Computed values

## Ti2ZrHfO8 in Pmmm
MACE-MPA-0 (machine-learned potential) results
energy of formation: -3.34 eV/atom

## CoMo in R-3m, -1.5% biaxial strain in the (0001) plane
EAM (force field) results
volume: 13.7 Å³/atom